{"compound": "AbbA/CaaC/BccB/CbbC-stacked 4-layer GaSe", "system": "registry given bottom first, anions in caps", "method": "HSE06 on r2SCAN+rVV10 geometries", "remark": "not checked against measurements", "layer-resolved CBM weight (layer 1, numbered bottom to top) [%]": 17, "layer-resolved CBM weight (layer 2, numbered bottom to top) [%]": 30, "layer-resolved CBM weight (layer 3, numbered bottom to top) [%]": 32, "layer-resolved CBM weight (layer 4, numbered bottom to top) [%]": 20}